Computed values

[vdW-DF3-opt1] TaSi2C3 [Cmc21], (110) surface, 14.7 Å film: average DOS within approximately ±0.2 eV of the Fermi level = 0.332 states/eV per atom
[GGA-PBEsol] gallium monoxide, (110) thin film, about 9 Å thick, with Al for the outermost Ga (remark: doubtful: a missing or small moment may come from starting with too little spin, or none): average DOS within approximately ±0.2 eV of the Fermi level = 0.478 states/eV per atom
[DFT-LDA] ZrMgSb2 [No. 164], (10-10) surface plane, 3.5 Å film: average DOS within approximately ±0.2 eV of the Fermi level = 0.855 states/eV per atom
[DFT-LDA] MoWTa [No. 107], (1 1 0) surface plane, 13.5 Å film: average DOS within approximately ±0.2 eV of the Fermi level = 0.628 states/eV per atom
[HSE] ScCoBN [P4/nmm]: average DOS within approximately ±0.2 eV of the Fermi level = 0.146 states/eV per atom
[HSE] CuAu5, (010) thin film, about 8 Å thick ({11-20} on the underlying hexagonal axes), with Li for the outermost Au: average DOS within approximately ±0.2 eV of the Fermi level = 0.288 states/eV per atom
[WC] V5TaC4 [No. 12], (1 0 0) surface plane, 12.3 Å film: average DOS within approximately ±0.2 eV of the Fermi level = 0.864 states/eV per atom
[HSE] Ag2Pt, (10-11) thin film, about 11 Å thick ({511} on the underlying cubic axes): average DOS within approximately ±0.2 eV of the Fermi level = 0.293 states/eV per atom
[GGA-PBEsol] GeSi3C [No. 166]: average DOS within approximately ±0.2 eV of the Fermi level = 0.073 states/eV per atom, polycrystalline shear modulus in the Voigt-Reuss-Hill approximation = 63.97 GPa, E_Hill = 157.5 GPa, c11 = 171.6 GPa, c12 = 44.88 GPa, c13 = 51.06 GPa
[rev-vdW-DF2] Pt2FeTa [No. 139], (1 0 0) surface plane, 7.7 Å film: average DOS within approximately ±0.2 eV of the Fermi level = 0.979 states/eV per atom, spin polarization around the Fermi energy = -14.18 %, largest atomic spin magnetic moment = 2.761 μB
[r²SCAN] NiBaSi [No. 129], (1 0 0) surface plane, 12.0 Å film: average DOS within approximately ±0.2 eV of the Fermi level = 0.756 states/eV per atom
[vdW-DF3-opt2] TaWMo2C4 [P3m1], (11-20) surface, 7.3 Å film: average DOS within approximately ±0.2 eV of the Fermi level = 0.580 states/eV per atom
[DFT-LDA] SrAg2Al2 [I4/mmm], (100) surface, 6.5 Å film: average DOS within approximately ±0.2 eV of the Fermi level = 0.491 states/eV per atom
[GGA-PBEsol] VTi2Si2Ge [No. 65], (0 1 0) surface plane, 8.6 Å film: average DOS within approximately ±0.2 eV of the Fermi level = 0.703 states/eV per atom
[GGA-PBEsol] D019 Ir3W, (10-11) surface plane, 9.7 Å film (remark: doubtful): average DOS within approximately ±0.2 eV of the Fermi level = 0.830 states/eV per atom
[r2SCAN+SOC] Ir3V [No. 221]: average DOS within approximately ±0.2 eV of the Fermi level = 0.506 states/eV per atom, mean Fermi velocity ⟨vF⟩ = 4.809 10⁵ m/s
[r²SCAN] Pt2Hf3Sc, (110) thin film, about 8 Å thick (on the ordered crystal's own axes), with Y for the outermost Sc: average DOS within approximately ±0.2 eV of the Fermi level = 0.783 states/eV per atom
[HLE17] WSeTe [C2/m], sheet, 4 layers: average DOS within approximately ±0.2 eV of the Fermi level = 0.264 states/eV per atom
[BEEF-vdW] Zr5TaZn4 [P4/mmm], (110) surface, 9.4 Å film: average DOS within approximately ±0.2 eV of the Fermi level = 1.050 states/eV per atom
[HSE] Bi2LaSb2 [No. 63], (0 0 1) surface plane, 7.1 Å film: average DOS within approximately ±0.2 eV of the Fermi level = 0.424 states/eV per atom
[GGA-PBEsol] Ni5FeMn4 [No. 12], (1 0 0) surface plane, 11.5 Å film: average DOS within approximately ±0.2 eV of the Fermi level = 0.860 states/eV per atom, spin polarization around the Fermi energy = -56.47 %, largest atomic spin magnetic moment = 3.843 μB
[GGA-PBEsol] MgCaBa6, (100) thin film, about 10 Å thick ({110} on the underlying tetragonal axes): average DOS within approximately ±0.2 eV of the Fermi level = 1.699 states/eV per atom
[GGA-PBEsol] Zn2AgAu2Ca [No. 164], (11-20) surface plane, 8.9 Å film (remark: doubtful): average DOS within approximately ±0.2 eV of the Fermi level = 0.427 states/eV per atom
[r²SCAN] Ni2Co6Fe, (001) thin film, about 10 Å thick (on the ordered crystal's own axes), with Pd for the outermost Co: average DOS within approximately ±0.2 eV of the Fermi level = 0.891 states/eV per atom, spin polarization around the Fermi energy = -64.53 %, largest atomic spin magnetic moment = 3.019 μB